Q: What does r²SCAN give for Ni1 O4 Sr2(211) surface [Fd-3m]?
A: The work function is 4.6 eV.

Q: What does r²SCAN give for the (211) surface of BaCoO3 [Pm-3m]?
A: The work function is 5.2 eV.

Q: What does r²SCAN give for the (110) surface of α-MoSi2 [I4/mmm]?
A: The work function is 4.1 eV.
As measured, MoSi2 (I4/mmm) has a work function of 4.73 eV.

Task: estimate the r²SCAN result for Co2 Rh1(10-11) surface [P63/mmc].
Answer: work function 4.4 eV

Q: What does r²SCAN give for the (210) surface of Mn2CoZn [P42/mnm]?
A: The work function is 3.9 eV.

Task: estimate the r²SCAN result for the (100) surface of MnFeSi2 [P21].
Answer: work function 4.5 eV

Q: What does r²SCAN give for the (301) surface of TaNb4Fe4Ge4 [I4/m]?
A: The work function is 4.3 eV.

Q: What does r²SCAN give for the (110) surface of LuNi4Sn2 [I4/mcm] (no spin)?
A: The work function is 3.8 eV.